According to PET-OMAD-S (machine-learned potential), the Sr2MgH6 (10-10) surface (#164) (film 14.1 angstroms in thickness) has a γ_surf of 0.69 J/m^2.